Calculated properties

r²SCAN on HSE06 geometries predicts that the N(O)-Ag(Zn) complex in wurtzite zinc oxide (charge 0, spin 1, about C1 symmetry, nucleus: Zn with 3 O at 1.95 Å and 1 N at 2.08 Å, 2.08 Å from the atom with the most spin) (remark: the ground state is unsure; the isotropic part lacks core polarization) has a ⁶⁷Zn isotropic hyperfine interaction A_iso of -9.57 MHz and a ⁶⁷Zn anisotropic hyperfine constant b (A∥ = a + 2b) of 3.96 MHz.